First-principles data

Task: estimate the DFT-r2SCAN result for a (10-10)-oriented FeCoAl surface (P3m1).
Answer: surface energy σ 2.40 J m-2

Q: What does DFT-r2SCAN give for Ti4Co3 (R-3)?
A: The bulk modulus K is 147 GPa.

Task: estimate the DFT-HSE06 result for AgCd2AlS4 (Cm).
Answer: magnetization M 0.00 μB per atom

Task: estimate the r²SCAN+D4 result for ordered Bi2Te1.5S1.5 (R3m).
Answer: volume per atom 30.6 Å^3/atom

Task: estimate the r²SCAN, static, by perturbation theory result for Li2C6N9H2Cl (P1).
Answer: largest zero-frequency second-harmonic coefficient d for co-polarized fields 3.20 pm/V and static Kurtz–Perry effective NLO coefficient dKP 1.658 pm/V

Q: What does r²SCAN+rVV10 give for a (10-12)-oriented Th2PtAs2 surface (P63/mmc)?
A: The vacuum work function is 3.15 eV.

Task: estimate the DFT-r2SCAN result for a (010)-oriented K3TbCl6 surface (P21/c).
Answer: surface energy σ 0.21 J m-2

Q: What does DFT-HSE06 give for CaCoN (P42/mmc)?
A: The calculated bandgap is 0.74 eV.

Task: estimate the DFT-r2SCAN result for Sr2RuNbO6 (I4/m).
Answer: volume per atom 12.6 Å^3/atom

Q: What does optB86b-vdW give for MoTeS (P-3m1)?
A: The volume per atom is 21.8 Å^3/atom.

Q: What does r²SCAN, for the best-conducting or the mean polarisation give for Cu2MnAl-type Mn2CoAl (remark: above a zero of ε1 at 1.28 eV that is too damped to count)?
A: The energy of the lowest-lying plasmon mode for the most conducting or the mean polarization is 16.05 eV.

Q: What does r²SCAN+rVV10, harmonic give for La2Ni2Zn (Immm)?
A: The lowest cell-doubling phonon frequency (r2SCAN, negative if imaginary) is 41 1/cm, the ω_max(Γ) (r2SCAN, no LO-TO splitting) is 185 1/cm, the r2SCAN frequency of the lowest optical mode at Γ (negative values denote imaginary frequencies) is 87 1/cm, the r2SCAN phonon frequency averaged over all modes is 106 1/cm, the E_ZPE (r2SCAN) is 19.8 meV/atom and the upper edge divided by lower edge of the lowest-frequency gap in the r2SCAN phonon spectrum (set to 1 without a gap) is 1.14.